DFT results

Task: estimate the HSE06+D3 result for a sheet of H3OBr (space group R3m) (3 layers).
Answer: height between the outermost atoms 7.266 Å and mean spacing of the layers 3.152 Å

Q: What does DFT (PBEsol) give for a neutral Hf vacancy (site 2 of 4) in a sheet of Hf4S7Se (36-atom cell)?
A: The height between the outermost atoms is 3.443 Å.

Q: What does HSE06 hybrid DFT give for a neutral Sc-on-Bi antisite defect in a sheet of BiScTe3 (periodic cell with 35 atoms)?
A: The height between the outermost atoms is 7.170 Å, the mean outward shift of the defect site's first shell of neighbours is -0.179 Å and the largest shift of a host atom is 0.290 Å.

Task: estimate the r2SCAN meta-GGA result for a neutral missing Cu atom in a sheet of Cl6Cu2Sn (periodic cell with 36 atoms).
Answer: height between the outermost atoms 3.330 Å, mean outward shift of the defect site's first shell of neighbours 0.156 Å and largest shift of a host atom 0.699 Å

Q: What does r2SCAN meta-GGA give for a Ti-on-vanadium substitution (13-fold site) in a sheet of S2V3 (with 6.67% titanium)?
A: The height between the outermost atoms is 4.910 Å, the mean distance from the doped site to its 13 nearest neighbours is 2.761 Å and the change in area per atom is 0.805 %.

Task: estimate the r2SCAN+D3(BJ) result for a nanosheet of ClHOTh (space group R-3m) (N = 2 layers).
Answer: height between the outermost atoms 17.34 Å and mean spacing of the layers 10.12 Å

Q: What does r2SCAN meta-GGA give for a neutral missing As atom in a sheet of As2Te3 (periodic cell with 35 atoms) (remark: doubtful: the cells may differ in a second way, such as a distortion that only some of them made, so their differences needn't come from the stated change)?
A: The height between the outermost atoms is 7.105 Å, the mean outward shift of the defect site's first shell of neighbours is 0.073 Å and the largest shift of a host atom is 0.346 Å.

Task: estimate the r2SCAN meta-GGA result for a neutral missing I atom in a sheet of CdI2 (periodic cell with 36 atoms).
Answer: height between the outermost atoms 3.613 Å, mean outward shift of the defect site's first shell of neighbours 0.359 Å and largest shift of a host atom 0.360 Å

Task: estimate the r2SCAN meta-GGA result for a neutral missing Te atom in a sheet of S3Sn2Te (periodic cell with 36 atoms).
Answer: height between the outermost atoms 3.876 Å, mean outward shift of the defect site's first shell of neighbours 0.288 Å and largest shift of a host atom 0.349 Å

Task: estimate the r2SCAN meta-GGA result for a neutral missing S atom in a sheet of SSeTa (periodic cell with 36 atoms).
Answer: height between the outermost atoms 3.319 Å, mean outward shift of the defect site's first shell of neighbours 0.327 Å and largest shift of a host atom 1.120 Å

Q: What does HSE06 hybrid DFT give for a neutral missing Se atom (next to 1 Pt and 2 Sn) in a sheet of PtS4Se2Sn2 (periodic cell with 27 atoms)?
A: The height between the outermost atoms is 3.346 Å, the mean outward shift of the defect site's first shell of neighbours is 0.078 Å and the largest shift of a host atom is 0.566 Å.

Q: What does HSE06+D3 give for a sheet of H4NI (space group P4/nmm) (2 layers) (remark: doubtful: two programs disagree under rVV10)?
A: The height between the outermost atoms is 8.176 Å.

Task: estimate the r2SCAN meta-GGA result for a neutral Bi-on-In antisite defect (site 2 of 2) in a sheet of Bi2In3SbTe9 (periodic cell with 30 atoms).
Answer: height between the outermost atoms 7.434 Å, mean outward shift of the defect site's first shell of neighbours 0.114 Å and largest shift of a host atom 0.211 Å

Q: What does r2SCAN meta-GGA give for a neutral missing Se atom in a sheet of MoS5SeTa2 (periodic cell with 36 atoms)?
A: The height between the outermost atoms is 3.346 Å, the mean outward shift of the defect site's first shell of neighbours is 0.213 Å and the largest shift of a host atom is 0.538 Å.

Q: What does HSE06 hybrid DFT give for P substituting for Si in a sheet of SiC (6.25% P)?
A: The height between the outermost atoms is 0.000 Å, the mean distance from the doped site to its 3 nearest neighbours is 1.731 Å and the change in area per atom is -0.390 %.

Q: What does r2SCAN meta-GGA give for N substituting for S in a sheet of NiSeS (25% N) (remark: doubtful)?
A: The height between the outermost atoms is 6.815 Å and the change in area per atom is -1.963 %.